Simulation summary

According to PBEsol, a (111) superlattice of perovskite BaTiO3 and BaSnO3 (2 and 2 cation planes in turn, stress-free) (remark: not checked against measurements) has an energy with respect to 0.5 BaTiO3 + 0.5 BaSnO3 in their perovskite phases of 4.2 meV per formula unit.